Computed values

We ran r²SCAN+rVV10 on a free-standing (110) film of 8 cation layers cut from monoclinic (P21/c) HfO2 (with 3 H2O taken up on each face per 38 Å² cell) (remark: not checked against measurements) and found that its surface stress f along the 5.25 Å cell axis (f > 0 for tension) is 0.72 N/m, its in-plane surface stress normal to the 5.25 Å lattice vector (positive = tensile) is 0.17 N/m and its unsigned shear surface stress along the cell's 5.25 Å side is 0.44 N/m. When a polar o-phase (Pca21) Hf$_{0.5}$Zr$_{0.5}$O$_2$ (011) film with 8 layers of metal ions and vacuum on both sides (polar axis c, Hf and Zr in alternate planes, with 4 H2O taken up on each face and 1 × (H⁺ taken off on the positive face and H⁺ added on the negative face) per 37 Å² cell) is calculated with r²SCAN+rVV10 (remark: not checked against measurements), the surface stress f along the 5.25 Å cell axis (f > 0 for tension) is -0.92 N/m, the in-plane surface stress normal to the 5.25 Å lattice vector (positive = tensile) is 0.76 N/m and the unsigned shear surface stress along the cell's 5.25 Å side is 0.08 N/m.